First-principles data

r2SCAN predicts that Ga2RhBa (Cmcm) has an Im ε_inter at ħω = 0.5 eV of 48, an Im ε_inter at ħω = 0.75 eV of 50, an Im ε_inter at ħω = 1 eV of 38, an Im ε_inter at ħω = 1.25 eV of 26, an Im ε_inter at ħω = 1.5 eV of 18 and an Im ε_inter at ħω = 2 eV of 9.5.
r2SCAN predicts that Al3GaPt2Sc2 (Cm) has a volume of 17.2 Å^3/atom.
r²SCAN+rVV10 shifted to the HSE06 gap predicts that HfCs2Br4F2 (I4/mmm) has an ordinary-ray index of refraction at a wavelength of 589 nm of 1.80 and a n_c(589 nm) of 1.68.
r2SCAN gives Sr2PdCu3Sn4 (P-4m2) a resistivity × MFP, worst axis of 33.4 ×10⁻¹⁶ Ω m².
r2SCAN predicts that Sc2FeSnC (P4/mmm) has a bulk modulus B_0 of 111 GPa.
r²SCAN+rVV10 predicts that C32H36Br2N4 (P-1) has a VB1–VB2 splitting of 0.14 eV.
r²SCAN+rVV10 gives RaTe3 (P-421m) a VB1–VB2 splitting of 0.00 eV.
r2SCAN gives Zn7(SO4)2(OH)10 (P-1) a Zn 3d PDOS per atom integrated over occupied states of 10, a VBM-referenced center of mass of the occupied Zn 3d partial DOS of -4.20 eV, a H 1s PDOS per atom integrated over occupied states of 0.3, a VBM-referenced center of mass of the occupied H 1s partial DOS of -6.29 eV, a S 3p PDOS per atom integrated over occupied states of 1.2 and a VBM-referenced center of mass of the occupied S 3p partial DOS of -6.61 eV.